DFT results

α-Al2O3 (R-3c), P on O's site, net spin 0 μB at charge +1 and 1 μB at charge 0 by r2SCAN meta-GGA => offset ΔQ of the potential energy curve minima for charge states +1 and 0 3.70 amu^½ Å, peak atomic displacement for the +1/0 charge-state pair 0.58 Å